MoO2Cl2(g) + 5 SiH4(g) → MoSi2(s) + SiCl2(g) + 2 SiO(g) + 10 H2(g) by ωB97M(2) with measured sublimation enthalpies and rev-vdW-DF2's formation energy of the solid (remark: the same calculation in ωB97M-V missed its lab check) => reaction enthalpy at 298 K 0.43 eV
beta-silicon nitride in P6_3/m, #176, vacant N site neighboring Si on the N site, 3-fold Si-coordinated N site (mean distance 1.74 Å) and 3-fold Si-coordinated N site (mean distance 1.74 Å), total magnetic moment 0 μB for q = 0 and 1 μB for q = -1, metastable configuration for q = 0 by HSE06 hybrid DFT (remark: one charge is never the lowest (negative U)) => transition level above valence band (0/-1) 2.88 eV, transition level below conduction band (0/-1) 2.89 eV
gas-phase reaction Hf(NMe2)(OMe)3 → HfH(OMe)3 + MeN=CH2 by ωB97M-V//PBE0-D3(BJ) (remark: not checked against measurements) => reaction enthalpy at 298 K 179.6 kJ/mol, Gibbs energy of reaction at 298 K and 1 bar 136 kJ/mol, Gibbs energy of reaction at 500 K and 1 bar 103 kJ/mol, Gibbs energy of reaction at 700 K and 1 bar 70 kJ/mol
pristine (0001) facet of alpha-Al2O3, band of the symmetric Si-C stretch of CH3 bonded to Si (mixed with the motion of the slab's own bonds; one mode per cell) at the reacting site after the step SiMe3(NMe2) → SiMe3* + NMe2*, cell covering 1.4 square nanometres by DFT (PBEsol) (remark: not checked against measurements; the product may have lower forms; rough, from few k-points) => infrared intensity (per cell, summed over both in-plane directions) 27 km/mol
ionizing collision of an electron with a free InO2 molecule producing InO + O⁺ + 2e by CCSD(T)//ωB97X-D3(BJ) (remark: not checked against measurements) => thermochemical threshold energy at 0 K 15.94 eV
silanol-terminated SiO2(101) in the α-cristobalite structure, αOH = 4.9 OH/nm² (single silanols only), reaction Mo(CO)6 → Mo(CO)5* + CO (neutral ligand's displacement), cell cross-section 1.63 nm² parallel to the surface by RPBE//r2SCAN+rVV10 (remark: not checked against measurements) => adsorption energy before reaction (negative if bound) 0.31 eV, reaction energy (from the separated reactants to the separated products) 1.17 eV, reaction energy (from the separated reactants to the adsorbed products, before desorption) 1.30 eV, desorption energy of the gaseous product -0.12 eV
gas-phase addition MoO2(acac)2 + HCl → MoO(acac)2(OH)Cl, acac: acetylacetonate by ωB97X-D3(BJ) => reaction entropy at 298 K and 1 bar -143.5 J/(mol K), zero-point contribution to the reaction enthalpy 11.3 kJ/mol
aqueous [Al(SO4)(H2O)5]⁺, octahedral, singlet, ligand bound by 1 sulfuryl O; ligand, in any protonation state: sulfate by B3LYP-D4/C-PCM with no outer waters => bond length from Al to the ligand's sulfuryl O 1.842 Å, shortest bond length from Al to water 1.913 Å, longest bond length from Al to water 1.929 Å
a-InGaO (In:Ga = 3:1), In atom (bonded to 5 O; to 6 O without the defect; 2.77 Å from the defect) at an O vacancy (charge +2; the missing O was bonded to 3 In and 1 Ga; nearest metals In at 2.2 Å, Ga at 2.3 Å, In at 2.3 Å, In at 2.8 Å and Ga at 3.1 Å) by r2SCAN meta-GGA (remark: not checked against measurements; a learned potential made the glass; without the cell's charged background, about 0.2 eV higher per unit of positive charge; with the core hole its sign may differ) => initial-state In 1s binding-energy shift (relative to its element's mean in the defect-free film) -0.13 eV, initial-state In 1s binding-energy shift (relative to the same atom without the defect) 0.18 eV
amorphous indium gallium zinc oxide with an atomic ratio of In:Ga:Zn = 3:1:2, O atom (bonded to 2 In, 1 Ga and 1 Zn; to 1 In, 1 Ga and 1 Zn without the defect; 3.07 Å from the defect) at an O vacancy (charge +2; the missing O was bonded to 2 In and 1 Ga; nearest metals In at 2.2 Å, In at 2.5 Å, Ga at 3.0 Å, Ga at 3.1 Å and In at 3.3 Å) by HSE06 on r2SCAN geometries (remark: such values missed their lab check; a learned potential made the glass; includes a lasting rearrangement of the glass; the sign means little, as η is near 1) => quadrupole coupling C_Q of ¹⁷O -2.06 MHz
insertion reaction AlH(CH3)2 + SiF2 → Al(SiHF2)(CH3)2 in the gas phase by CCSD(T)//ωB97X-D3(BJ) => reaction enthalpy at 298 K -118.9 kJ/mol
tetragonal barium titanate, H-for-O substitution, site 1b, first coordination shell 2 × Ti, average site–Ti distance 2.05 Å by HSE06 hybrid DFT (remark: the perfect host is probably unstable at 0 K; the host's gap is unsure; this method missed its lab check) => transition level above valence band (+1/0) 3.10 eV, transition level below conduction band (+1/0) 0.27 eV